{"formula": "monoclinic Ti5NbO12", "sg": "C2/m", "xc": "DFT (r2SCAN)", "bulk elastic modulus [GPa]": 226}
{"formula": "monoclinic Tl2Zn3F8", "sg": "C2/m", "xc": "r2SCAN+rVV10", "bulk elastic modulus [GPa]": 47}
{"formula": "triclinic InVO4", "sg": "P-1", "xc": "DFT (r2SCAN)", "bulk elastic modulus [GPa]": 94, "lab value": "InVO4 (CrVO4-type, Cmcm): bulk modulus = 69 GPa"}
{"formula": "Ca2Co2Br", "sg": "P63/mmc", "xc": "DFT (r2SCAN)", "bulk elastic modulus [GPa]": 52}
{"formula": "Y2Ni15Cu2", "sg": "R-3m", "xc": "DFT (r2SCAN)", "bulk elastic modulus [GPa]": 171}
{"formula": "tetragonal Mg4ZnS5", "sg": "I-4m2", "xc": "DFT (r2SCAN)", "bulk elastic modulus [GPa]": 63}
{"formula": "Sn7Ge16WO48", "sg": "C2", "xc": "DFT (r2SCAN)", "bulk elastic modulus [GPa]": 74}
{"formula": "monoclinic K2MoF5", "sg": "C2/c", "xc": "r2SCAN+rVV10", "bulk elastic modulus [GPa]": 38}
{"formula": "rhombohedral ZnAl", "sg": "R-3m", "xc": "r2SCAN+D4", "bulk elastic modulus [GPa]": 94}
{"formula": "In8BiAs7", "sg": "F-43m", "xc": "DFT-PBEsol", "bulk elastic modulus [GPa]": 52}
{"formula": "triclinic TlSeS2", "sg": "P1", "xc": "r2SCAN+rVV10", "bulk elastic modulus [GPa]": 16}
{"formula": "tetragonal NiTiTeO6", "sg": "P42nm", "xc": "r2SCAN+U", "bulk elastic modulus [GPa]": 198}